| crystal | symmetry | functional | result |
|---|---|---|---|
| NaAgTc2O8 | P-3m1 | r2SCAN+SOC | VB spin splitting 0.00 meV; linear spin-splitting coefficient for holes 0.00 eV Å; conduction-electron spin splitting 0.00 meV; coefficient α of the linear-in-k spin splitting in the conduction band 0.00 eV Å |
| Cs3KPo2 | P-4m2 | r2SCAN+SOC | VB spin splitting 3 meV; linear spin-splitting coefficient for holes 0.07 eV Å; conduction-electron spin splitting 0.00 meV |